Calculated properties

## Ti5Si3 in P63/mcm, B migration by the interstitial mechanism, at the highest saddle for diffusion in three dimensions, B next to 2 Si and 4 Ti
r2SCAN results
minimum B-Si distance: 1.99 Å
minimum B-Ti distance: 2.02 Å
distance between the B atom and the closest Ti site of the perfect lattice: 1.50 Å
B jump distance: 2.29 Å